Simulation summary

[HSE06] Li2Mg2P3O9N [P213], S on O's site, site 12b at 0.01 0.89 0.21: transition level above valence band (+1/0) = 1.54 eV, transition level below conduction band (+1/0) = 5.91 eV